Q: What does r2SCAN-D4/SMD//B3LYP-D4 with no outer waters give for the aqueous conversion of [Ce(C3H6NO2)(H2O)6]²⁺ (distorted dodecahedral, doublet, ligand bound by 2 carboxyl O) to [Ce(C3H6NO2)(H2O)6]²⁺ (capped trigonal prismatic, doublet, ligand bound by 1 carboxyl O) (ligand, in any protonation state: β-alaninate) (remark: not checked against measurements; Ce's f orbital was held fixed, which can move it by several kJ/mol)?
A: The ΔG°(25 °C) is 4.4 kJ mol⁻¹.

Q: What does DFT (r2SCAN) give for Pt in solid solution in MoC (P-6m2) (chemical-potential range limited by precipitation of the pure elements or by vacancies forming spontaneously, without other compounds as competing phases) (remark: this method missed its lab check)?
A: The activation energy for Mo-vacancy-mediated diffusion at equilibrium under Mo-rich conditions, referenced to the most stable site is 8.52 eV and the activation energy for Mo-vacancy-mediated diffusion at equilibrium under C-rich conditions, referenced to the most stable site is 8.10 eV.